austenitic Ni2MnGa(111) surface, half a plane of Ni termination above Mn and, on the other side, half a plane of Ni termination above Ga by r²SCAN -> average surface energy of the two slab faces 1.99 J m⁻², mean surface stress (f_xx + f_yy)/2 (tension positive) 2.3 N/m
SrPdGe3 in I4mm, (001) surface, ending in Sr over Ge and, on the other side, ending in Pd over 2 Ge by r²SCAN -> average surface energy of the two slab faces 0.99 J m⁻², mean surface stress (f_xx + f_yy)/2 (tension positive) 0.1 N/m
Mn3CoAl4(001) surface in P4/mmm, No. 123, Al termination above Mn, Al and Co and, on the other side, Mn termination above Al, Mn and Al by r²SCAN -> average surface energy of the two slab faces 1.94 J m⁻², mean surface stress (f_xx + f_yy)/2 (tension positive) 0.3 N/m
Sc6Mg3O(0001) surface in R-3m, No. 166, 3 Sc termination above Sc3Mg3 and, on the other side, O termination above 3 Sc by r²SCAN -> average surface energy of the two slab faces 1.09 J m⁻², mean surface stress (f_xx + f_yy)/2 (tension positive) 0.0 N/m
Ti6Al2N in P-3m1, (10-11) surface, ending in half a plane of Ti over 2 Ti and, on the other side, ending in half a plane of Ti over TiAl by r²SCAN -> average surface energy of the two slab faces 2.28 J m⁻², mean surface stress (f_xx + f_yy)/2 (tension positive) 1.1 N/m
CoPd3(001) surface in P4/mmm, No. 123, Pd termination above Co and, on the other side, Pd termination above Pd and Co by r²SCAN -> average surface energy of the two slab faces 1.58 J m⁻², mean surface stress (f_xx + f_yy)/2 (tension positive) 1.7 N/m
YFe6Ga6(010) surface in Immm, No. 71, YGa4 termination above Ga and, on the other side, Ga termination above 6 Fe by r²SCAN -> average surface energy of the two slab faces 1.60 J m⁻², mean surface stress (f_xx + f_yy)/2 (tension positive) 2.0 N/m
Si2BAs(001) surface in I-42d, No. 122, 2 Si termination above BAs and, on the other side, BAs termination above 2 Si by r²SCAN -> average surface energy of the two slab faces 1.64 J m⁻², mean surface stress (f_xx + f_yy)/2 (tension positive) 1.5 N/m
LaCuIn in P-62m, (11-21) surface, ending in CuIn over La and, on the other side, ending in 2 Cu over 2 La by r²SCAN -> average surface energy of the two slab faces 0.98 J m⁻², mean surface stress (f_xx + f_yy)/2 (tension positive) 1.2 N/m
Cu4CdZnSn2S8 in P-42m, (110) surface, ending in Cu4S4 over CdZnSn2S4 and, on the other side, ending in CdZnSn2S4 over Cu4S4 by r²SCAN -> average surface energy of the two slab faces 0.53 J m⁻², mean surface stress (f_xx + f_yy)/2 (tension positive) 0.5 N/m
BiIn2S4(110) surface in Imma, No. 74, S termination above BiInS2 and, on the other side, In termination above S by r2SCAN+rVV10 -> average surface energy of the two slab faces 0.40 J m⁻², mean surface stress (f_xx + f_yy)/2 (tension positive) 0.8 N/m
SrPtSi(111) surface in P213, No. 198, 3 Sr termination above 3 Pt and, on the other side, 3 Si termination above Pt by r²SCAN -> average surface energy of the two slab faces 1.25 J m⁻², mean surface stress (f_xx + f_yy)/2 (tension positive) 0.4 N/m
CeB2C(10-11) surface in R-3m, No. 166, B2C termination above Ce and, on the other side, Ce termination above 2 B by r²SCAN -> average surface energy of the two slab faces 1.89 J m⁻², mean surface stress (f_xx + f_yy)/2 (tension positive) 0.2 N/m
Ca5Au3(101) surface in I4/mcm, No. 140, Ca termination above Ca and Au and, on the other side, Ca termination above Au by r²SCAN -> average surface energy of the two slab faces 0.68 J m⁻², mean surface stress (f_xx + f_yy)/2 (tension positive) 0.8 N/m
CuTi2O5(510) surface in C2/c, No. 15, 3 O (out of Ti2O4) termination above 2 Cu, O, Ti2O2 (out of Ti2O4) and Ti2O4 and, on the other side, 2 O (out of Ti2O4) termination above O, Ti2O (out of Ti2O4) and Ti2O4 by r²SCAN -> average surface energy of the two slab faces 0.96 J m⁻², lowest empty surface level below the bottom of the conduction band 0.42 eV, mean surface stress (f_xx + f_yy)/2 (tension positive) 1.5 N/m
LaFeRhGe2(103) surface in I-4m2, No. 119, half a plane of Fe termination above Ge and, on the other side, half a plane of Fe termination above Rh by r²SCAN -> average surface energy of the two slab faces 1.23 J m⁻², mean surface stress (f_xx + f_yy)/2 (tension positive) 0.8 N/m
YbPdSn in P-62m, (11-21) surface, ending in 0.5 Pd (out of PdSn) over 2 Pd and, on the other side, ending in Pd0.5Sn (out of PdSn) over Yb by r²SCAN -> average surface energy of the two slab faces 1.01 J m⁻², mean surface stress (f_xx + f_yy)/2 (tension positive) 1.0 N/m
LaPd2SbP in P4/nmm, (001) surface, ending in half a plane of Sb over La and, on the other side, ending in half a plane of Sb over 2 Pd by r²SCAN -> average surface energy of the two slab faces 1.22 J m⁻², mean surface stress (f_xx + f_yy)/2 (tension positive) 0.6 N/m
TmNiC2(111) surface in Amm2, No. 38, C termination above C and Tm and, on the other side, Ni termination above Tm by r²SCAN -> average surface energy of the two slab faces 1.60 J m⁻², mean surface stress (f_xx + f_yy)/2 (tension positive) 0.7 N/m
InAl3P4(210) surface in P-43m, No. 215, In (out of InAl) termination above P, half a plane of Al and P and, on the other side, half a plane of Al termination above P, Al (out of InAl) and P by r²SCAN -> average surface energy of the two slab faces 1.16 J m⁻², E − E_VBM of occupied surface states 0.13 eV, lowest empty surface level below the bottom of the conduction band 0.41 eV, mean surface stress (f_xx + f_yy)/2 (tension positive) 0.1 N/m
Sr3GaAlSn2(101) surface in Imm2, No. 44, Ga termination above Al and, on the other side, Sr termination above Sn, Sr, Sn, Sr and Al by r²SCAN -> average surface energy of the two slab faces 0.84 J m⁻², mean surface stress (f_xx + f_yy)/2 (tension positive) 0.7 N/m
MgIrPdSn(111) surface in F-43m, No. 216, half a plane of Pd termination above Sn and, on the other side, half a plane of Pd termination above Mg by r²SCAN -> average surface energy of the two slab faces 1.18 J m⁻², mean surface stress (f_xx + f_yy)/2 (tension positive) 2.6 N/m
Zr2TiZn3(001) surface in P4/mmm, No. 123, Zn termination above Zr and, on the other side, Zr termination above Zn by r²SCAN -> average surface energy of the two slab faces 2.01 J m⁻², mean surface stress (f_xx + f_yy)/2 (tension positive) 2.9 N/m
Zr3Al2 in P42/mnm, (100) surface, ending in 2 Zr over 2 Al and, on the other side, ending in 2 Al over Zr by r²SCAN -> average surface energy of the two slab faces 1.87 J m⁻², mean surface stress (f_xx + f_yy)/2 (tension positive) 1.6 N/m
Pd7Se2(100) surface in P21/c, No. 14, Pd termination above Pd and, on the other side, Pd termination above Se by r²SCAN -> average surface energy of the two slab faces 1.02 J m⁻², mean surface stress (f_xx + f_yy)/2 (tension positive) 1.3 N/m
Cr3B2(100) surface in P4/mbm, No. 127, Cr termination above B and, on the other side, B termination above Cr by r²SCAN -> average surface energy of the two slab faces 3.35 J m⁻², mean surface stress (f_xx + f_yy)/2 (tension positive) 2.3 N/m
V6O13 in Fmmm, (013) surface, ending in O over O and O and, on the other side, ending in O over O and VO by r²SCAN -> average surface energy of the two slab faces 1.07 J m⁻², mean surface stress (f_xx + f_yy)/2 (tension positive) 0.5 N/m
Ag2CdGeO4(301) surface in I-4, No. 82, half a plane of O termination above Ag, O and Cd and, on the other side, O termination above half a plane of O and Ag by r²SCAN -> average surface energy of the two slab faces 0.71 J m⁻², mean surface stress (f_xx + f_yy)/2 (tension positive) 0.3 N/m
Sc4O5(110) surface in I4/m, No. 87, O termination above Sc and O and, on the other side, Sc termination above O and Sc by r²SCAN -> average surface energy of the two slab faces 1.43 J m⁻², mean surface stress (f_xx + f_yy)/2 (tension positive) 1.2 N/m
YbPdPb(10-10) surface in P-62m, No. 189, YbPdPb termination above Pb and, on the other side, Pb termination above Pd by r²SCAN -> average surface energy of the two slab faces 0.97 J m⁻², mean surface stress (f_xx + f_yy)/2 (tension positive) 0.9 N/m
LiDySn in P63mc, (10-11) surface, ending in Li over 2 Sn and LiDy4 and, on the other side, ending in Sn over Sn and Li2Dy3 by r²SCAN -> average surface energy of the two slab faces 1.12 J m⁻², mean surface stress (f_xx + f_yy)/2 (tension positive) 0.4 N/m
Zr6ZnSn(110) surface in Pm-3, No. 200, half a plane of Zr termination above ZnSn and, on the other side, half a plane of Zr termination above 2 Zr and 2 Zr by r²SCAN -> average surface energy of the two slab faces 1.80 J m⁻², mean surface stress (f_xx + f_yy)/2 (tension positive) 1.2 N/m